DFT results

HSE06 predicts that orthorhombic thallium lead iodide [Pnma] has a theoretical smallest direct gap of 3.210 eV. Experiment gives TlPbI3 (Cmcm) a band gap of 2.3 eV.
HSE06 gives monoclinic Al5InNP3As2 [Pm] a theoretical smallest direct gap of 0.628 eV and a hole eff. mass (directional harmonic avg.) of 0.305 m_e.
HSE06 predicts that monoclinic PbHg2S3 [Cc] (lattice parameters set to CdHg2S3 values) has a theoretical smallest direct gap of 2.317 eV and a 50th-percentile optical transition energy of 4.981 eV.
GW (G0W0@r2SCAN) predicts that rhombohedral In3Al5Sb7As [R3m] (lattice parameters set to Ga3Al5Sb7As values) has a theoretical smallest direct gap of 0.555 eV.